With DFT (r2SCAN), we obtain for the random-alloy phase of Lu0.75Bi0.25VO4 in I41/amd a mean nearest neighbour distances (Lu–O) of 2.33 Å and a mean nearest neighbour distances (Bi–O) of 2.42 Å.

Calculations on an As_Si center in orthorhombic CdSiAsP in I212121 with r2SCAN with HSE06 band edges yield an emission width at 300 K (hole capture at charge 0) of 0.25 eV.

Calculations on the chalcopyrite CuGaTe2(101) surface in I-42d (terminated by Te over Ga, from the bulk band edges) with hybrid DFT (HSE06) yield an ionization potential of 5.16 eV.

Calculations on the trigonal Rb2NbF6(0001) surface in P-3m1 (terminated by Rb over 3 F, from the bulk band edges) with DFT (r2SCAN) yield an ionization potential of 2.95 eV.

Calculations on the (100) surface of HfTiO4 in I-4m2 (ending in HfTiO4 over HfTiO4) with DFT (r2SCAN) yield an outer atoms move out from slab middle (Ti) of -0.26 Å and an outer atoms move out from slab middle (Hf) of 0.02 Å.

With hybrid DFT (HSE06), we obtain for the random-alloy phase of La0.25Y0.75VO4 in I41/amd a gaps to the conduction edge at other points (near k = (0, 0, 0.19)) of 4.64 eV.

Calculations on Cl_i migration in zinc blende InP (charge state -1) with DFT (r2SCAN) (remark: not checked against measurements) yield a migration barrier (in all three dimensions) of 0.90 eV.

With r2SCAN+rVV10 with HSE06 band edges, we obtain for a V_Sb center in monoclinic TlSbP2S6 in P21 a transition level above valence band (-1/-3) of 0.89 eV, a transition level below conduction band (-1/-3) of 1.75 eV, a transition level above valence band (-3/-4) of 2.52 eV and a transition level below conduction band (-3/-4) of 0.11 eV.

With DFT (r2SCAN), we obtain for the tetragonal Mg2InGa2(100) surface in P4/mbm (terminated by half a layer of In over Ga) a work function of 4.05 eV.

Calculations on the tetragonal ScCu2Si2(101) surface in I4/mmm (terminated by Sc over Cu and, on the other side, terminated by Cu over Si) with DFT (r2SCAN) yield a mean surface energy of 1.76 J/m² and a mean tensile surface stress averaged over directions of 0.4 N/m.

Calculations on a neutral Ni vacancy in Sr2NiMoO6 in I4/m (Ni-rich) with r2SCAN+U yield a defect formation energy of 4.37 eV.

Calculations on a Li_Mg center in inverse spinel MgGa2O4 in Imma with DD-RSH-CAM (remark: further charges may be stable) yield a transition level above valence band (0/-1) of 2.31 eV and a transition level below conduction band (0/-1) of 3.83 eV.

Calculations on the orthorhombic BaCaSi(101) surface in Pnma (terminated by Ba over Si, Ba and Ca) with DFT (r2SCAN) yield a surface energy of 0.59 J/m².

With r2SCAN with HSE06 band edges, we obtain for a F_O center in monoclinic CdSO4·H2O in P21/c (4e (0.28, 0.1, 0.23), under optimal growth conditions for forming this defect) a formation energy with Fermi level at valence band top (charge +1) of -2.08 eV and a formation energy with Fermi level at valence band top (charge -1) of 5.70 eV.

Calculations on the (001) surface of Y5Mg13Cu5 in Cmcm (ending in half a plane of Mg over Mg and Mg) with DFT (r2SCAN) yield a tensile surface stress averaged over directions of 0.2 N/m.

With DFT (r2SCAN), we obtain for the (10-1) surface of Sr2CaIrO6 in P21/c (ending in O over O and O, from the bulk band edges) an electron affinity of 4.76 eV.

Calculations on the tetragonal YBi2Cu2O4Se2(101) surface in I4/mmm (terminated by O over Bi) with DFT (r2SCAN) yield a surface energy of 0.67 J/m².

With DFT (r2SCAN), we obtain for the (102) surface of NiSi3P4 in I-42m (ending in NiSi3P4 over NiSi3P4) a work function of 4.81 eV.

With DFT (r2SCAN), we obtain for the tetragonal PrZnSbO(102) surface in P4/nmm (terminated by ZnO over Sb, from the bulk band edges) (remark: 4f levels left out) an electron affinity of 3.40 eV.

Calculations on a Ca_i center in orthorhombic Ca4(CN2)N2 in Pnma with r2SCAN with HSE06 band edges (remark: further charges may be stable) yield a transition level above valence band (+2/0) of 1.51 eV and a transition level below conduction band (+2/0) of 1.28 eV.

With r2SCAN with HSE06 band edges, we obtain for an As_Zn center in zincite (ZnO) (at the defect's most favorable μ limit) (remark: further charges may be stable) a formation energy with Fermi level at valence band top (charge +3) of -3.39 eV and a formation energy with Fermi level at valence band top (charge +1) of -0.18 eV.

With DFT (r2SCAN), we obtain for the tetragonal La3CrN5(112) surface in I4/mcm (terminated by half a layer of La over N) a surface energy of 1.23 J/m².

With r2SCAN with HSE06 band edges, we obtain for Ti vacancy in Pb5Zr4TiO15 in Cm (remark: further charges may be stable) a unpaired electrons (charge +1) of 1, a unpaired electrons (charge 0) of 2 and a unpaired electrons (charge -4) of 0.00.

With r2SCAN with HSE06 band edges, we obtain for a Li_i center in monoclinic MgP2O6 in C2/c (at the defect's most favorable μ limit) (remark: further charges may be stable) a formation energy with Fermi level at valence band top (charge +1) of -3.07 eV.